Simulation summary

We ran binary-encounter-Bethe (BEB) theory on Hartree-Fock orbitals with an ωB97M-V threshold on gaseous NFBr2 (name: dibromofluoroamine) (remark: not checked against measurements) and found that its Maxwellian EII rate coefficient at kT_e = 2 eV is 2e-16 m³/s, its Maxwellian EII rate coefficient at kT_e = 3 eV is 1.8e-15 m³/s, its Maxwellian EII rate coefficient at kT_e = 5 eV is 1.3e-14 m³/s and its Maxwellian EII rate coefficient at kT_e = 10 eV is 6.6e-14 m³/s.
When the formation of the S(O)H⁺/O⁻ ion pair in electron collisions with free HSO2 molecules is calculated with B2GP-PLYP-D3(BJ)//ωB97X-D3(BJ) (remark: not checked against measurements), the minimum energy thermochemically required for the reaction at 0 K is 12.35 eV.
When the gas-phase electron-impact dissociative ionization e + RuH(CO)3 → RuH(CO)2⁺ + CO + 2e is calculated with PBE0-D3(BJ)//ωB97X-D3(BJ) (remark: not checked against measurements), the minimum energy thermochemically required for the reaction at 0 K is 9.16 eV.
When the TS for the homogeneous vapor-phase exchange of ligands that converts CrO2Cl2 and Zn(C2H5)2 into CrO2(C2H5)Cl and Zn(C2H5)Cl (reaction path with 2S+1 = 1) is calculated with ωB97X-D3(BJ), the imaginary frequency ν‡ (absolute value) is 166 1/cm, the additional inter-reactant Cr–Zn bond distance is 2.82 Å, the Mayer bond order of the additional Cr–Zn bond between the two reactants is 0.18 and the net charge of the first reactant fragment from Hirshfeld population analysis is -0.08 e.
We ran optB88-vdW//rev-vdW-DF2 on the reaction hfac* + HI* → Hhfac* + I* on Ir(111) (Hhfac: hexafluoroacetylacetone (enol), hfac: hexafluoroacetylacetonate) (remark: the same calculation in rev-vdW-DF2 missed its lab check; the top lies below the separated reactants or products) and found that its activation energy relative to the separately adsorbed reactants is -0.04 eV.
We ran DFT (r2SCAN) on an O atom (bonded to 3 Ga; 2.38 Å from the defect) at interstitial H (charge +1; as a hydroxyl; nearest metals Ga at 2.3 Å, Zn at 2.6 Å, Ga at 2.9 Å, In at 3.1 Å and Ga at 3.2 Å) in In-Ga-Zn oxide (amorphous, 2:2:1 metal atomic ratio) (remark: such values missed their lab check; a learned potential made the glass; includes a lasting rearrangement of the glass) and found that its C_Q(¹⁷O) is 4.49 MHz and its η_Q is 0.08.
We ran ωB97M-V//ωB97X-D3(BJ) on the unimolecular decomposition SiHI2⁻ → I + SiHI⁻ in vacuum (remark: not checked against measurements) and found that its E_diss at 0 K is 3.21 eV.
When L12 GaPt3 (r2SCAN lattice parameters and atomic positions) is calculated with r²SCAN with spin–orbit coupling (remark: the lattice has imaginary phonons at 295 K in one or more functionals), the ballistic-limit conductance per cross-sectional area, current crossing the (001) plane is 0.570 ×10¹⁵ S/m², the ballistic-limit conductance per cross-sectional area, current crossing the (110) plane is 0.535 ×10¹⁵ S/m² and the ballistic-limit conductance per cross-sectional area, current crossing the (111) plane is 0.567 ×10¹⁵ S/m².
We ran r²SCAN-D4/SMD//B3LYP-D4 on HF2⁻-mediated Ge–Si bond scission in the SiGe model cluster GeH(GeH3)(SiH3)-SiH3 in water (reactants plus 3 explicit H2O, etchant conc. 1 M, direct non-adduct route) (remark: this method missed its lab check) and found that its ΔG_RC relative to isolated reactants (T = 25 °C) is 27.8 kJ/mol, its Gibbs energy of the transition state relative to the separated reactants (Si-F forms, Ge-F forms, Ge-Si breaks and H transfer, 25 °C) is 167.8 kJ/mol and its ΔG_PC relative to isolated reactants (T = 25 °C) is 37.5 kJ/mol.
When the short-circuited TiN(111)/wz-Al0.67Sc0.33N(0001)/TiN(111) heterostructure with each electrode terminated by its Ti plane (8 cation planes thick, ordered alloy with zigzag chains of the rarer cation, rock-salt TiN strained to fit the film, abrupt single-domain model, with 2/3 N added for each outermost cation at its top interface, at the bottom electrode) is calculated with PBEsol on r²SCAN+rVV10 geometries (remark: the same calculation in r2SCAN+rVV10 missed its lab check; the electrode is strained by up to 5.6%; an electrode reconstructed; includes any change in the interface's bonding), the electron barrier with polarization pointing away from the electrode minus that with it pointing toward the electrode is -0.95 eV.
We ran rev-vdW-DF2 on Ir3Si5 (P21/c) and found that its formation energy is -0.58 eV atom⁻¹.
We ran hybrid DFT (HSE06) on a Si atom (bonded to 1 H at 1.59 Å and 3 Si at 2.35 to 2.38 Å; bonded to the added H; 1.0 Å into the Si from the interface) at interstitial H (charge +1; 2.6 Å into the Si from the interface) in a stack of SiO2/Si(111) (remark: one small model of the interface) and found that its net charge on Si from ground-state IAO population analysis is 0.13 e.
We ran DFT (PBEsol) on the point defect Ni_Cu in fcc copper (remark: this method missed its lab check) and found that its change in defect formation energy at -1.5% volumetric strain under hydrostatic deformation is -20 meV, its change in defect formation energy at +1.5% volumetric strain under hydrostatic deformation is 19 meV, its formation energy relative to the unstrained crystal at -2% biaxial strain in the (111) plane is -29 meV, its formation energy relative to the unstrained crystal at +2% biaxial strain in the (111) plane is 39 meV, its ΔE^f (σ ∥ [100], ε = -1%) is -1 meV and its ΔE^f (σ ∥ [100], ε = +1%) is 3 meV.
We ran hybrid DFT (HSE06) on polar orthorhombic HfO2 with Si substituting for 6.25% of the cations (0 GPa, Hf30Si2O64 quasirandom supercell, single configuration) (remark: not checked against measurements) and found that its ε_∞ (mean) is 4.33.
When the aqueous equilibrium [Ce(H2O)9]⁴⁺ + H3SiO4⁻ ⇌ [Ce(H3SiO4)(H2O)7]³⁺ + 2 H2O (ligand, in any protonation state: silicate) is calculated with PBE0-D3(BJ)/SMD//B3LYP-D4 with no outer waters (remark: the same calculation in ωB97M-V/SMD missed its lab check; the method's mean absolute error on like measurements is 8.8 log units), the lg K for complex formation at 25 °C is 26.8.
We ran r²SCAN with HSE06 band edges on the point defect Sn_Sr in tausonite (strontium titanium oxide) and found that its 0–0 transition energy for hole capture starting from charge state 0 is 1.68 eV, its lattice relaxation energy for hole capture by the 0 charge state is 1.06 eV, its average vibrational quantum for hole capture by a center of charge 0 is 39 meV, its lower-bound estimate of the Huang–Rhys parameter S for hole trapping in charge state 0 is 26.9, its classical barrier ΔE_b for non-radiative hole capture in the 0 charge state is 0.09 eV and its emission linewidth at 300 K for hole capture by the 0 charge state is 0.60 eV.
When the Ga-O bond-breaking step in the aqueous HCl etching of In, Ga, Zn or Sn oxide (e.g. IGZO or ITO, modeled by the Ga(OH)2(H2O)-OSn(OH)3 cluster) (3 extra explicit H2O, [preassociated etchant] = 1 M, via initial coordination of the entering group to the metal) is calculated with ωB97M-V/SMD//B3LYP-D4 (remark: this method missed its lab check; the change with temperature is unreliable; the vibrations don't confirm a saddle; the metal has fewer neighbors than in many solids, so may react far more easily than its film; the metal may hold too few waters; ωB97M-V's barriers on metals are below measured ones; forms with a further bridge, which can be much lower, were left out), the Gibbs free energy barrier at 80 °C (largest rise from the reactants or any preceding minimum) is 22.7 kJ/mol and the log10 of the reaction rate per bond in 1/s from the Eyring equation at 80 °C with the preassociated etchant complex at 1 M is 9.5.
We ran ωB97M(2) with measured sublimation enthalpies on the reaction Ru(acac)3(g) + 9 H2O(g) → Ru(s) + 15 CO(g) + 39/2 H2(g) (acac: acetylacetonate) (remark: the same calculation in ωB97M-V missed its lab check) and found that its 298 K reaction enthalpy is 16.72 eV.
We ran DFT (r2SCAN) on Ta at the Σ17 (530)[001] symmetric tilt grain boundary in bcc Mo (substituting for Mo 3.0 Å from the boundary plane, one solute atom per 0.87 nm²) (remark: this method missed its lab check) and found that its solute binding energy relative to a substitutional site in bulk Mo, negative if bound is 0.01 eV.
We ran rev-vdW-DF2 on the sublimation VF5(s) → VF5(g) (chain structure, space group Pnma, 8 formula units per primitive cell) (remark: this method missed its lab check on differences between like compounds; this functional's sublimation energies depend on the pseudopotentials) and found that its sublimation energy at 0 K without ZPE is 40.5 kJ/mol and its estimated sublimation enthalpy ΔH_sub at 298 K (static ΔE_sub − 2RT) is 35.5 kJ/mol.
When P substituting for Mo at the coincidence interface of tetragonal MoSi2(110) with Ta-terminated WC-type TaN(0001) (one solute atom per 0.71 nm², matched at 4:9 surface cells, rotated by 0.1°, TaN strained by 2.8% and 2.5%) is calculated with DFT (PBEsol) (remark: the same calculation in r2SCAN missed its lab check; an idealized interface, with no sites tried inside the TaN; the conductor would break within itself first), the change in ideal work of separation per segregant atom, Rice-Wang thermodynamic model, segregant on the MoSi2 fracture surface (negative if embrittling) is -0.58 eV.
When an O atom (neighbours Ga at 1.85 Å (which has 4 O), In at 2.07 Å (4 O), In at 2.16 Å (5 O); 2.84 Å from the defect) at an O vacancy (charge +2; the missing O was bonded to 1 In, 1 Ga and 1 Zn; nearest metals Ga at 1.8 Å, Zn at 1.8 Å, In at 2.2 Å, Zn at 2.8 Å and Zn at 3.3 Å) in amorphous InGaZnO4 of low density (5.53 g/cm³) is calculated with LAK on r²SCAN geometries (remark: such values missed their lab check; a learned potential made the glass; the sign means little, as η is near 1), the C_Q(¹⁷O) is -5.71 MHz and the η_Q is 0.94.
We ran r²SCAN+rVV10//rev-vdW-DF2 on the dissociation of CH2CHCHC* into CHCHCHC* and H* on the Si-terminated TiSi(210) surface (lattice parameters b < c < a) (remark: the same calculation in rev-vdW-DF2 missed its lab check) and found that its activation energy from the adsorbed reactant is 0.73 eV.
When the reaction Ge-H* + aniline → Ge-NHPh* + H2 on H-covered Si0.5Ge0.5(100)-(2×1) in which both atoms of every dimer carry one H each (1.22 nm² supercell, gas pressure 10 Pa) is calculated with transition-state theory on optB88-vdW//r²SCAN+rVV10 (remark: r2SCAN+rVV10 missed its lab check on sticking probabilities; from a constrained structure, not a true saddle; one random arrangement of the alloy; with estimated vibrations), the base-10 logarithm of the per-site net rate in s⁻¹ at 150 °C, assuming no competing reactions is -17.8, the base-10 logarithm of the per-site net rate in s⁻¹ at 250 °C, assuming no competing reactions is -14.6, the base-10 logarithm of the per-site net rate in s⁻¹ at 350 °C, assuming no competing reactions is -12.3 and the base-10 logarithm of the per-site net rate in s⁻¹ at 450 °C, assuming no competing reactions is -10.7.